Relaxed structures from a DFT study of O3 adsorbed on Ru(10-15) precovered with 5.9 C2H5 per nm²

They can include metastable forms and reference structures, such as a clean host or a free molecule. Learned potentials proposed many of the starting structures, and made any amorphous part.

A slab (C16H40O3Ru80), relaxed in rev-vdW-DF2 with the first 40 atoms held:
139
Lattice="12.5651 0 0 -1.1695 10.7792 0 0 0 25" pbc="T T F"
Ru 6.883 0.747 6
Ru 6.591 3.442 6
Ru 6.299 6.136 6
Ru 6.006 8.831 6
Ru 0.308 0.034 6.134
Ru 0.016 2.728 6.134
Ru -0.276 5.423 6.134
Ru -0.569 8.118 6.134
Ru 4.544 1.856 6.803
Ru 4.252 4.551 6.803
Ru 3.96 7.246 6.803
Ru 3.667 9.941 6.803
Ru 10.535 1.143 6.937
Ru 10.242 3.838 6.937
Ru 9.95 6.533 6.937
Ru 9.657 9.227 6.937
Ru 2.498 0.271 7.607
Ru 2.205 2.966 7.607
Ru 1.913 5.661 7.607
Ru 1.621 8.355 7.607
Ru 8.196 2.252 7.741
Ru 7.903 4.947 7.741
Ru 7.611 7.642 7.741
Ru 7.318 10.337 7.741
Ru 0.159 1.381 8.411
Ru -0.134 4.075 8.411
Ru -0.426 6.77 8.411
Ru -0.718 9.465 8.411
Ru 6.149 0.667 8.544
Ru 5.857 3.362 8.544
Ru 5.564 6.057 8.544
Ru 5.272 8.752 8.544
Ru 10.385 2.49 9.214
Ru 10.092 5.185 9.214
Ru 9.8 7.88 9.214
Ru 9.508 10.574 9.214
Ru 3.81 1.777 9.348
Ru 3.518 4.471 9.348
Ru 3.225 7.166 9.348
Ru 2.933 9.861 9.348
Ru 8.339 0.903 10.003
Ru 8.04 3.595 10.011
Ru 7.765 6.288 10.029
Ru 7.488 8.989 10.024
Ru 1.754 0.193 10.131
Ru 1.484 2.886 10.123
Ru 1.198 5.596 10.126
Ru 0.895 8.272 10.125
Ru 5.967 2.001 10.799
Ru 5.692 4.721 10.78
Ru 5.412 7.383 10.79
Ru 5.103 10.105 10.776
Ru 11.973 1.313 10.922
Ru 11.7 3.97 10.902
Ru 11.406 6.721 10.96
Ru 11.085 9.383 10.953
Ru 3.879 0.416 11.587
Ru 3.629 3.112 11.644
Ru 3.358 5.815 11.617
Ru 3.068 8.524 11.647
Ru 9.307 5.071 11.73
Ru 9.064 7.79 11.704
Ru 9.641 2.46 11.77
Ru 8.813 10.429 11.753
Ru 1.6 1.507 12.316
Ru 1.288 4.247 12.331
Ru 1.06 6.955 12.304
Ru 0.721 9.596 12.318
Ru 7.469 0.796 12.511
Ru 7.16 3.526 12.484
Ru 7.015 6.201 12.528
Ru 6.648 8.896 12.452
O 9.293 0.969 13.111
Ru 11.495 5.342 13.06
Ru 11.966 2.795 13.197
Ru 11.054 10.585 13.233
Ru 5.318 1.924 13.29
Ru 4.962 4.657 13.255
Ru 4.63 7.334 13.319
Ru 11.497 7.978 13.331
Ru 4.418 9.999 13.313
O 10.032 3.901 13.381
H 8.917 7.144 14.159
O 11.628 1.273 14.303
H 1.729 4.213 14.273
H 6.883 9.09 14.316
C 7.997 6.588 14.446
H 2.158 1.586 14.496
H 7.556 3.265 14.504
C 0.955 3.432 14.589
C 5.774 9.091 14.689
H 1.545 10.022 14.67
H 4.174 1.274 14.812
C 6.779 2.493 14.804
H 3.809 4.819 14.813
H 2.907 6.295 14.772
C 3.954 5.963 14.888
H 5.575 7.967 14.854
C 4.649 0.248 14.954
H 7.406 1.606 15.01
H 11.37 5.449 14.974
C 11.585 6.573 15.05
H 7.356 7.317 14.952
H 8.999 4.726 15.07
C 11.218 9.628 15.124
C 1.697 2.281 15.238
H -0.745 8.694 15.225
H 0.366 3.982 15.339
C 2.342 10.119 15.43
C 8.344 5.514 15.466
H 1.149 6.311 15.451
H 9.217 8.852 15.539
H -0.629 10.365 15.524
H 10.675 6.895 15.583
H 2.702 9.098 15.638
H 5.376 0.381 15.761
H 1.001 1.676 15.837
H 2.529 2.627 15.88
H 7.436 5.045 15.859
C 9.942 9.571 15.95
H 5.6 3.925 15.969
C 0.245 6.668 15.962
H 9.461 10.562 15.958
C 6.148 2.984 16.109
C 5.993 9.588 16.126
H 6.348 10.629 16.13
H 8.858 5.972 16.335
C 4.469 6.275 16.294
H 0.445 7.699 16.294
H 5.561 6.177 16.384
H 1.882 10.512 16.357
H 5.432 2.252 16.511
H 4.201 7.304 16.58
H 6.75 8.976 16.645
H 5.063 9.535 16.71
H 6.915 3.152 16.885
H 0.11 6.056 16.873
H 4.014 5.604 17.045
H 10.148 9.28 16.997

A slab (C16H40O3Ru80), relaxed in rev-vdW-DF2 with the first 40 atoms held:
139
Lattice="12.5651 0 0 -1.1695 10.7792 0 0 0 25" pbc="T T F"
Ru 6.883 0.747 6
Ru 6.591 3.442 6
Ru 6.299 6.136 6
Ru 6.006 8.831 6
Ru 0.308 0.034 6.134
Ru 0.016 2.728 6.134
Ru -0.276 5.423 6.134
Ru -0.569 8.118 6.134
Ru 4.544 1.856 6.803
Ru 4.252 4.551 6.803
Ru 3.96 7.246 6.803
Ru 3.667 9.941 6.803
Ru 10.535 1.143 6.937
Ru 10.242 3.838 6.937
Ru 9.95 6.533 6.937
Ru 9.657 9.227 6.937
Ru 2.498 0.271 7.607
Ru 2.205 2.966 7.607
Ru 1.913 5.661 7.607
Ru 1.621 8.355 7.607
Ru 8.196 2.252 7.741
Ru 7.903 4.947 7.741
Ru 7.611 7.642 7.741
Ru 7.318 10.337 7.741
Ru 0.159 1.381 8.411
Ru -0.134 4.075 8.411
Ru -0.426 6.77 8.411
Ru -0.718 9.465 8.411
Ru 6.149 0.667 8.544
Ru 5.857 3.362 8.544
Ru 5.564 6.057 8.544
Ru 5.272 8.752 8.544
Ru 10.385 2.49 9.214
Ru 10.092 5.185 9.214
Ru 9.8 7.88 9.214
Ru 9.508 10.574 9.214
Ru 3.81 1.777 9.348
Ru 3.518 4.471 9.348
Ru 3.225 7.166 9.348
Ru 2.933 9.861 9.348
Ru 8.336 0.9 10.008
Ru 8.052 3.596 10.003
Ru 7.767 6.273 10.024
Ru 7.488 8.999 10.018
Ru 1.757 0.207 10.121
Ru 1.485 2.898 10.128
Ru 1.191 5.6 10.126
Ru 0.904 8.277 10.123
Ru 5.986 1.989 10.794
Ru 5.683 4.71 10.758
Ru 5.399 7.379 10.795
Ru 5.106 10.102 10.796
Ru 11.976 1.31 10.923
Ru 11.681 3.974 10.89
Ru 11.417 6.694 10.946
Ru 11.102 9.411 10.953
Ru 3.901 0.413 11.591
Ru 3.634 3.118 11.648
Ru 3.352 5.815 11.624
Ru 3.08 8.53 11.645
Ru 9.345 5.06 11.748
Ru 9.035 7.769 11.72
Ru 9.622 2.445 11.775
Ru 8.809 10.449 11.751
Ru 1.606 1.531 12.314
Ru 1.243 4.273 12.342
Ru 1.027 6.955 12.317
Ru 0.735 9.627 12.3
Ru 7.203 3.538 12.437
Ru 6.66 8.863 12.439
Ru 7.456 0.766 12.547
Ru 7 6.258 12.478
O 9.282 0.96 13.135
Ru 11.52 5.38 13.143
Ru 11.399 8.097 13.095
Ru 11.917 2.804 13.209
Ru 11.071 10.611 13.248
Ru 5.342 1.965 13.292
Ru 4.947 4.613 13.293
Ru 4.648 7.349 13.334
Ru 4.402 10.001 13.396
O 10.06 3.922 13.453
H 9.16 7.651 13.757
C 8.052 7.405 13.965
H 7.659 8.429 14.245
O 11.646 1.265 14.329
H 2.329 1.702 14.305
H 7.579 3.556 14.296
H 1.555 4.249 14.318
H 1.406 10.449 14.546
C 6.511 3.228 14.635
C 0.904 3.352 14.583
H 3.065 4.983 14.588
H 3.28 6.671 14.734
H 4.251 1.426 14.821
C 3.867 5.703 14.835
C 4.614 0.344 14.946
H 6.051 4.247 14.891
H 5.632 7.807 14.906
C 1.763 2.238 15.109
H 8.609 5.603 15.057
H 11.393 8.351 15.06
C 5.199 8.859 15.122
C 11.155 9.465 15.068
C 8.07 6.545 15.239
H 6.148 9.418 15.213
C 11.528 5.779 15.261
C 2.191 10.325 15.313
H 0.272 3.767 15.38
H 10.675 6.456 15.426
H 2.387 9.247 15.374
H 9.001 9.393 15.478
H -0.501 9.883 15.53
H 1.149 1.492 15.629
H 7.05 6.292 15.561
H 0.531 7.277 15.596
H 11.204 4.803 15.671
H 5.304 0.408 15.796
H 2.553 2.605 15.793
H 7.391 1.657 15.856
H 1.05 5.626 15.937
C 6.83 2.594 15.997
C 0.191 6.31 15.999
C 9.942 9.684 15.966
H 8.566 7.072 16.075
H 9.856 10.754 16.207
C 4.331 5.484 16.275
H 1.775 10.647 16.286
H 4.493 4.412 16.466
H 5.263 6.008 16.524
H 3.651 8.153 16.533
C 4.581 8.737 16.517
H 5.909 2.367 16.554
H 7.445 3.268 16.617
H 10.027 9.117 16.91
H 3.565 5.825 16.994
H 4.359 9.719 16.958
H -0.025 6.455 17.075
H 5.291 8.242 17.201

A slab (C16H40O3Ru80), relaxed in rev-vdW-DF2 with the first 40 atoms held:
139
Lattice="12.5651 0 0 -1.1695 10.7792 0 0 0 25" pbc="T T F"
Ru 6.883 0.747 6
Ru 6.591 3.442 6
Ru 6.299 6.136 6
Ru 6.006 8.831 6
Ru 0.308 0.034 6.134
Ru 0.016 2.728 6.134
Ru -0.276 5.423 6.134
Ru -0.569 8.118 6.134
Ru 4.544 1.856 6.803
Ru 4.252 4.551 6.803
Ru 3.96 7.246 6.803
Ru 3.667 9.941 6.803
Ru 10.535 1.143 6.937
Ru 10.242 3.838 6.937
Ru 9.95 6.533 6.937
Ru 9.657 9.227 6.937
Ru 2.498 0.271 7.607
Ru 2.205 2.966 7.607
Ru 1.913 5.661 7.607
Ru 1.621 8.355 7.607
Ru 8.196 2.252 7.741
Ru 7.903 4.947 7.741
Ru 7.611 7.642 7.741
Ru 7.318 10.337 7.741
Ru 0.159 1.381 8.411
Ru -0.134 4.075 8.411
Ru -0.426 6.77 8.411
Ru -0.718 9.465 8.411
Ru 6.149 0.667 8.544
Ru 5.857 3.362 8.544
Ru 5.564 6.057 8.544
Ru 5.272 8.752 8.544
Ru 10.385 2.49 9.214
Ru 10.092 5.185 9.214
Ru 9.8 7.88 9.214
Ru 9.508 10.574 9.214
Ru 3.81 1.777 9.348
Ru 3.518 4.471 9.348
Ru 3.225 7.166 9.348
Ru 2.933 9.861 9.348
Ru 8.336 0.902 10.008
Ru 8.049 3.597 9.992
Ru 7.76 6.282 10.018
Ru 7.486 9 10.017
Ru 1.754 0.197 10.131
Ru 1.485 2.893 10.122
Ru 1.196 5.596 10.128
Ru 0.899 8.275 10.129
Ru 5.982 1.985 10.794
Ru 5.686 4.709 10.755
Ru 5.399 7.379 10.798
Ru 5.107 10.101 10.796
Ru 11.974 1.309 10.912
Ru 11.691 3.966 10.902
Ru 11.416 6.725 10.957
Ru 11.082 9.383 10.961
Ru 3.897 0.409 11.589
Ru 3.361 5.816 11.626
Ru 3.076 8.532 11.644
Ru 3.628 3.115 11.653
Ru 9.308 5.062 11.735
Ru 9.04 7.77 11.718
Ru 8.814 10.452 11.75
Ru 9.624 2.446 11.783
Ru 1.598 1.526 12.31
Ru 1.266 4.252 12.331
Ru 1.068 6.962 12.308
Ru 0.725 9.601 12.321
Ru 7.2 3.529 12.431
Ru 6.658 8.865 12.44
Ru 7.456 0.769 12.546
Ru 7 6.26 12.476
O 9.281 0.959 13.139
Ru 11.498 5.338 13.053
Ru 11.964 2.759 13.179
Ru 11.051 10.611 13.236
Ru 5.331 1.965 13.289
Ru 4.949 4.61 13.294
Ru 4.654 7.354 13.335
Ru 11.513 7.994 13.342
O 9.957 4.04 13.415
Ru 4.398 10.005 13.392
H 9.181 7.659 13.751
C 8.079 7.394 13.968
O 11.618 1.283 14.34
H 7.578 3.54 14.295
H 7.675 8.403 14.274
H 1.498 4.336 14.351
H 2.252 1.83 14.523
H 1.391 10.53 14.519
C 6.511 3.218 14.634
C 0.827 3.468 14.644
H 3.06 4.987 14.626
H 3.335 6.675 14.74
H 4.236 1.459 14.812
C 3.887 5.686 14.845
C 4.604 0.375 14.932
H 6.053 4.237 14.89
H 5.631 7.812 14.911
H 11.474 5.453 14.965
H 8.7 5.58 15.006
C 11.655 6.581 15.051
C 5.19 8.863 15.12
C 11.277 9.672 15.115
C 8.126 6.496 15.216
H -0.741 8.691 15.172
H 6.138 9.424 15.223
C 1.667 2.389 15.283
H 1.253 6.458 15.338
H 2.346 9.284 15.32
C 2.172 10.367 15.285
H 0.163 3.936 15.389
H 7.116 6.196 15.528
H -0.5 10.343 15.496
H 10.76 6.865 15.631
H 9.222 9.105 15.619
H 5.287 0.433 15.787
H 1.025 1.666 15.805
H 7.385 1.643 15.855
C 0.35 6.707 15.913
C 6.828 2.582 15.996
H 2.408 2.796 15.999
C 10.062 9.683 16.029
H 8.596 7.015 16.071
H 9.713 10.719 16.151
C 4.367 5.481 16.281
H 0.484 7.729 16.302
H 1.76 10.676 16.265
H 4.527 4.411 16.482
H 5.306 6.005 16.511
H 3.61 8.167 16.497
C 4.545 8.743 16.503
H 5.907 2.361 16.556
H 7.447 3.254 16.616
H 0.308 6.032 16.788
H 4.322 9.726 16.94
H 3.613 5.833 17.007
H 10.296 9.275 17.029
H 5.235 8.24 17.2

A slab (C16H40O3Ru80), relaxed in rev-vdW-DF2 with the first 40 atoms held:
139
Lattice="12.5651 0 0 -1.1695 10.7792 0 0 0 25" pbc="T T F"
Ru 6.883 0.747 6
Ru 6.591 3.442 6
Ru 6.299 6.136 6
Ru 6.006 8.831 6
Ru 0.308 0.034 6.134
Ru 0.016 2.728 6.134
Ru -0.276 5.423 6.134
Ru -0.569 8.118 6.134
Ru 4.544 1.856 6.803
Ru 4.252 4.551 6.803
Ru 3.96 7.246 6.803
Ru 3.667 9.941 6.803
Ru 10.535 1.143 6.937
Ru 10.242 3.838 6.937
Ru 9.95 6.533 6.937
Ru 9.657 9.227 6.937
Ru 2.498 0.271 7.607
Ru 2.205 2.966 7.607
Ru 1.913 5.661 7.607
Ru 1.621 8.355 7.607
Ru 8.196 2.252 7.741
Ru 7.903 4.947 7.741
Ru 7.611 7.642 7.741
Ru 7.318 10.337 7.741
Ru 0.159 1.381 8.411
Ru -0.134 4.075 8.411
Ru -0.426 6.77 8.411
Ru -0.718 9.465 8.411
Ru 6.149 0.667 8.544
Ru 5.857 3.362 8.544
Ru 5.564 6.057 8.544
Ru 5.272 8.752 8.544
Ru 10.385 2.49 9.214
Ru 10.092 5.185 9.214
Ru 9.8 7.88 9.214
Ru 9.508 10.574 9.214
Ru 3.81 1.777 9.348
Ru 3.518 4.471 9.348
Ru 3.225 7.166 9.348
Ru 2.933 9.861 9.348
Ru 8.341 0.907 10.008
Ru 8.036 3.595 10.005
Ru 7.757 6.3 10.015
Ru 7.467 8.987 10.005
Ru 1.781 0.197 10.115
Ru 1.478 2.897 10.123
Ru 1.185 5.561 10.129
Ru 0.894 8.271 10.134
Ru 5.992 2.028 10.762
Ru 5.729 4.701 10.772
Ru 5.406 7.41 10.79
Ru 5.129 10.087 10.789
Ru 11.972 1.294 10.95
Ru 11.678 3.995 10.92
Ru 11.381 6.675 10.932
Ru 11.091 9.388 10.952
Ru 3.966 0.469 11.643
Ru 3.361 5.867 11.613
Ru 3.05 8.499 11.585
Ru 9.63 2.415 11.677
Ru 3.653 3.099 11.652
Ru 9.328 5.109 11.69
Ru 9.061 7.801 11.71
Ru 8.749 10.483 11.695
Ru 1.567 1.555 12.347
Ru 1 6.917 12.335
Ru 0.727 9.601 12.314
Ru 1.228 4.27 12.414
Ru 7.48 0.821 12.496
Ru 7.247 3.484 12.532
Ru 6.989 6.235 12.454
Ru 6.704 8.955 12.51
Ru 11.869 2.645 13.137
Ru 11.369 8.107 13.11
Ru 11.099 10.713 13.141
Ru 4.966 4.679 13.195
Ru 11.466 5.422 13.159
Ru 4.348 9.98 13.221
Ru 5.222 1.923 13.362
Ru 4.732 7.277 13.383
H 2.06 1.271 14.209
H 9.09 2.934 14.343
H 2.862 5.014 14.307
H 9.847 0.452 14.366
H 8.096 0.866 14.417
C 1.749 5.062 14.354
H 1.548 6.173 14.375
C 1.36 0.391 14.471
C 8.154 3.493 14.495
C 7.371 9.465 14.488
H 0.92 10.324 14.52
H 8.466 4.545 14.568
O 11.223 2.412 14.718
H 8.236 8.816 14.662
C 8.879 0.126 14.776
H 7.618 6.489 14.79
H 5.591 4.862 14.92
O 10.835 5.306 14.892
H 2.045 8.415 14.943
C 5.466 6.025 15.017
H 3.365 2.447 15.056
H 9.862 7.808 15.147
C 10.711 8.51 15.053
C 4.22 8.607 15.051
H 4.295 9.775 15.079
H 6.567 9.143 15.155
H 10.309 9.531 15.225
C 4.412 2.191 15.297
C 6.829 6.433 15.571
H 4.853 3.102 15.727
H 1.623 3.408 15.748
C 1.282 4.449 15.669
C 2.868 8.239 15.651
H 7.129 2.038 15.793
C 7.536 3.058 15.814
H 0.192 4.448 15.791
O 9.976 5.677 15.788
H 4.687 6.08 15.8
H 5.021 8.393 15.776
H 8.887 0.353 15.861
C 0.865 0.71 15.889
H 0.275 1.632 15.906
H -0.403 7.126 15.921
H 2.838 7.176 15.932
H 3.901 0.187 15.994
H 6.79 7.424 16.04
H 0.098 8.826 16.014
C -0.766 8.152 16.063
H 6.725 3.713 16.157
C 4.473 1.065 16.322
H 7.205 5.728 16.329
H -0.938 10.69 16.29
H 5.505 0.742 16.531
H 1.719 5 16.524
H 1.722 0.822 16.575
H 8.323 3.086 16.591
H 2.666 8.819 16.57
H 11.394 8.206 17.09
H 4.042 1.399 17.285

A slab (C16H40O3Ru80), relaxed in rev-vdW-DF2 with the first 40 atoms held:
139
Lattice="12.5651 0 0 -1.1695 10.7792 0 0 0 27.5" pbc="T T F"
Ru 6.883 0.747 6
Ru 6.591 3.442 6
Ru 6.299 6.136 6
Ru 6.006 8.831 6
Ru 0.308 0.034 6.134
Ru 0.016 2.728 6.134
Ru -0.276 5.423 6.134
Ru -0.569 8.118 6.134
Ru 4.544 1.856 6.803
Ru 4.252 4.551 6.803
Ru 3.96 7.246 6.803
Ru 3.667 9.941 6.803
Ru 10.535 1.143 6.937
Ru 10.242 3.838 6.937
Ru 9.95 6.533 6.937
Ru 9.657 9.227 6.937
Ru 2.498 0.271 7.607
Ru 2.205 2.966 7.607
Ru 1.913 5.661 7.607
Ru 1.621 8.355 7.607
Ru 8.196 2.252 7.741
Ru 7.903 4.947 7.741
Ru 7.611 7.642 7.741
Ru 7.318 10.337 7.741
Ru 0.159 1.381 8.41
Ru -0.134 4.075 8.41
Ru -0.426 6.77 8.41
Ru -0.718 9.465 8.41
Ru 6.149 0.667 8.544
Ru 5.857 3.362 8.544
Ru 5.564 6.057 8.544
Ru 5.272 8.752 8.544
Ru 10.385 2.49 9.214
Ru 10.092 5.185 9.214
Ru 9.8 7.88 9.214
Ru 9.508 10.574 9.214
Ru 3.81 1.777 9.348
Ru 3.518 4.471 9.348
Ru 3.225 7.166 9.348
Ru 2.933 9.861 9.348
Ru 8.355 0.91 10.003
Ru 8.04 3.585 10.025
Ru 7.762 6.305 10.012
Ru 7.459 8.983 10.015
Ru 1.773 0.195 10.127
Ru 1.471 2.882 10.116
Ru 1.186 5.583 10.118
Ru 0.876 8.278 10.114
Ru 5.991 2.009 10.759
Ru 5.697 4.694 10.798
Ru 5.399 7.421 10.804
Ru 5.13 10.085 10.798
Ru 11.987 1.288 10.925
Ru 11.69 4.027 10.926
Ru 11.397 6.661 10.923
Ru 11.094 9.404 10.926
Ru 3.631 3.122 11.607
Ru 3.364 5.843 11.641
Ru 3.028 8.509 11.596
Ru 3.925 0.417 11.661
Ru 9.66 2.403 11.703
Ru 9.327 5.08 11.735
Ru 9.059 7.811 11.708
Ru 8.76 10.484 11.708
Ru 1.543 1.522 12.339
Ru 1.317 4.26 12.32
Ru 1.024 6.893 12.31
Ru 0.675 9.637 12.329
Ru 7.591 0.819 12.457
Ru 7.284 3.584 12.496
Ru 6.964 6.2 12.462
Ru 6.695 8.866 12.49
Ru 11.886 2.706 13.071
Ru 11.284 7.976 13.078
Ru 11.033 10.737 13.138
Ru 5.262 1.935 13.274
Ru 4.935 4.655 13.326
Ru 4.488 10.099 13.287
Ru 11.766 5.352 13.35
Ru 4.659 7.328 13.387
H 9.41 5.07 13.786
C 8.3 4.826 13.973
H 7.896 0.928 14.281
H 7.908 5.862 14.255
H 3.067 2.251 14.459
C 6.794 0.62 14.601
H 3.547 3.893 14.612
H 1.637 8.458 14.588
C 3.969 2.841 14.731
H 6.343 1.674 14.81
H -0.67 8.02 14.819
H 3.534 9.741 14.847
H 11.81 2.749 14.914
H 5.791 5.072 14.948
C 3.776 8.6 14.913
C 11.918 3.918 15.014
C 11.736 6.863 14.982
H 10.606 0.599 15.138
H 8.91 3.093 15.147
C 5.23 6.084 15.105
H 9.64 9.618 15.112
C 10.189 10.573 15.053
H 2.345 6.95 15.198
C 8.292 3.996 15.27
H 6.134 6.699 15.294
C 2.395 8.046 15.277
H 1.492 3.881 15.44
H 0.17 6.667 15.396
O 7.787 8.045 15.388
H 7.276 3.67 15.538
H 10.971 4.128 15.539
H 9.641 6.78 15.637
H 4.475 8.558 15.761
H 6.494 9.933 15.934
C 7.081 0.081 16.008
C 0.542 4.057 15.966
H 0.427 0.864 16.061
H 8.672 4.591 16.117
C 10.656 6.744 16.053
H -0.553 9.884 16.065
C 11.269 10.694 16.127
C 4.364 2.587 16.183
H 3.461 5.41 16.245
H 2.11 8.323 16.309
H 4.469 1.506 16.364
H 0.583 5.058 16.418
C 4.425 5.919 16.391
H 5.312 3.068 16.467
H 7.663 0.807 16.602
H 10.768 5.811 16.627
H 4.978 10.654 16.551
O 7.648 8.049 16.748
H 0.478 3.33 16.796
H 10.728 7.573 16.779
H 3.589 2.957 16.878
H 4.223 6.891 16.859
H 5.01 5.343 17.125
H 10.813 10.645 17.134
O 7.561 6.863 17.302

A slab (C16H40O3Ru80), relaxed in rev-vdW-DF2 with the first 40 atoms held:
139
Lattice="12.5651 0 0 -1.1695 10.7792 0 0 0 27.5" pbc="T T F"
Ru 6.883 0.747 6
Ru 6.591 3.442 6
Ru 6.299 6.136 6
Ru 6.006 8.831 6
Ru 0.308 0.034 6.134
Ru 0.016 2.728 6.134
Ru -0.276 5.423 6.134
Ru -0.569 8.118 6.134
Ru 4.544 1.856 6.803
Ru 4.252 4.551 6.803
Ru 3.96 7.246 6.803
Ru 3.667 9.941 6.803
Ru 10.535 1.143 6.937
Ru 10.242 3.838 6.937
Ru 9.95 6.533 6.937
Ru 9.657 9.227 6.937
Ru 2.498 0.271 7.607
Ru 2.205 2.966 7.607
Ru 1.913 5.661 7.607
Ru 1.621 8.355 7.607
Ru 8.196 2.252 7.741
Ru 7.903 4.947 7.741
Ru 7.611 7.642 7.741
Ru 7.318 10.337 7.741
Ru 0.159 1.381 8.41
Ru -0.134 4.075 8.41
Ru -0.426 6.77 8.41
Ru -0.718 9.465 8.41
Ru 6.149 0.667 8.544
Ru 5.857 3.362 8.544
Ru 5.564 6.057 8.544
Ru 5.272 8.752 8.544
Ru 10.385 2.49 9.214
Ru 10.092 5.185 9.214
Ru 9.8 7.88 9.214
Ru 9.508 10.574 9.214
Ru 3.81 1.777 9.348
Ru 3.518 4.471 9.348
Ru 3.225 7.166 9.348
Ru 2.933 9.861 9.348
Ru 8.355 0.91 10.012
Ru 8.045 3.585 10.021
Ru 7.762 6.304 10.017
Ru 7.465 8.984 10.015
Ru 1.773 0.189 10.121
Ru 1.476 2.878 10.104
Ru 1.19 5.583 10.111
Ru 0.879 8.276 10.108
Ru 5.985 2.002 10.76
Ru 5.702 4.695 10.798
Ru 5.399 7.418 10.817
Ru 5.121 10.091 10.791
Ru 11.987 1.296 10.933
Ru 11.379 6.697 10.928
Ru 11.087 9.389 10.907
Ru 11.69 4.012 10.954
Ru 3.646 3.112 11.615
Ru 3.36 5.845 11.645
Ru 3.026 8.516 11.6
Ru 3.931 0.418 11.656
Ru 9.657 2.396 11.708
Ru 9.326 5.086 11.738
Ru 9.086 7.817 11.703
Ru 8.78 10.484 11.698
Ru 1.568 1.52 12.321
Ru 1.341 4.234 12.298
Ru 1 6.904 12.314
Ru 0.658 9.609 12.333
Ru 7.567 0.833 12.481
Ru 7.285 3.56 12.492
Ru 6.955 6.202 12.462
Ru 6.705 8.886 12.475
Ru 12.218 0.012 13.148
Ru 11.911 2.681 13.096
Ru 11.735 5.28 13.173
Ru 11.351 7.973 13.156
Ru 5.251 1.927 13.258
Ru 4.947 4.655 13.322
Ru 4.51 10.072 13.277
Ru 4.643 7.298 13.388
H 9.431 5.057 13.754
C 8.333 4.755 13.961
H 7.975 0.891 14.326
H 7.904 5.759 14.275
H 7.51 9.179 14.531
H 3.254 2.21 14.578
H 1.596 8.499 14.605
C 7.221 0.057 14.663
H 3.632 3.883 14.74
C 4.126 2.867 14.798
H 3.503 9.777 14.832
C 3.749 8.637 14.903
H 9.057 3.004 15.028
H 11.735 2.999 15.042
C 11.952 4.124 14.997
H 5.808 5.099 14.953
C 5.315 6.14 15.129
H 2.321 6.965 15.102
C 11.641 0.208 15.158
C 8.402 3.868 15.218
C 11.33 7.598 15.226
H 10.86 0.979 15.28
H 1.52 3.872 15.34
H 6.243 6.705 15.342
C 2.374 8.055 15.25
C 6.936 9.765 15.296
H 9.984 10.016 15.344
H 6.676 0.62 15.44
H 9.189 8.04 15.436
H 7.413 3.476 15.491
H 11.06 4.523 15.517
H -0.522 6.826 15.55
H -0.786 8.567 15.516
C 0.651 4.342 15.827
H 9.624 6.362 15.787
H 4.423 8.599 15.77
H 0.876 5.412 15.947
C 9.967 7.402 15.88
H 6.353 9.048 15.889
H -0.092 10.505 15.92
H 0.681 1.445 15.984
H 7.707 10.202 15.955
C 0.256 0.438 16.1
H 8.797 4.419 16.09
C 4.673 2.597 16.198
H 3.528 5.492 16.247
H 4.916 1.531 16.325
H 2.108 8.263 16.303
H 5.576 3.177 16.432
C 4.494 5.99 16.411
H 0.553 3.909 16.839
H 4.286 6.964 16.874
H 3.916 2.84 16.965
H 10.014 7.643 16.958
H 12.514 0.313 17.153
H 5.048 5.401 17.16
O 10.365 9.885 19.483
O 0.889 0.111 19.954
O 11.257 10.219 20.372
